Computed values

crystal & case & theory & remark & energy of the oxygen-poor interface relative to the stoichiometric one (uncorrected, chemical potential set by O$_2$ at 0 K) [eV per O removed] \\
\hline
shorted FeCAP made of (001)-oriented Pca21 HfO$_2$ and (111)-oriented, titanium-terminated TiN electrodes & 8 cation planes thick, rock-salt TiN strained to fit the film, abrupt single-domain model, polarization counted from cubic fluorite, with 1 O removed for each outermost cation at its top interface, polarized toward the top interface & spin-polarized r2SCAN+rVV10 on geometries relaxed without spin & not checked against measurements; an energy is sensitive to spin; includes any change in the interface's reconstruction & 5.66 \\
shorted FeCAP made of (001)-oriented Pca21 Hf$_{0.5}$Zr$_{0.5}$O$_2$ and (111)-oriented, nitrogen-terminated TiN electrodes & 8 cation planes thick, ordered alloy, rock-salt TiN strained to fit the film, abrupt single-domain model, polarization counted from cubic fluorite, with 1 O removed for each outermost cation at its top interface, polarized away from the top interface & PBEsol with a finer k-mesh on r2SCAN+rVV10 geometries & not checked against measurements; an electrode reconstructed in the reference capacitor; includes any change in the interface's reconstruction & 1.12 \\
shorted FeCAP made of (001)-oriented Pca21 ZrO$_2$ and Mo(110) electrodes & 8 cation planes thick, bcc Mo strained to fit the film, abrupt single-domain model, polarization counted from cubic fluorite, with 1 O removed for each outermost cation at its top interface, polarized away from the top interface & r2SCAN+rVV10 & not checked against measurements; an energy is sensitive to the k-mesh; includes any change in the interface's reconstruction & 4.56 \\